{"formula": "AsGaRh4", "sg": "Pmc21, orthorhombic", "xc": "DFT-r2SCAN", "hyperbolic bandwidth [eV]": 0.00, "average interband ε₂ between 800 and 2500 nm": 48}
{"formula": "Ag2In2Mg", "sg": "Pmmn, orthorhombic", "xc": "DFT-r2SCAN", "hyperbolic bandwidth [eV]": 0.00, "average interband ε₂ between 800 and 2500 nm": 26}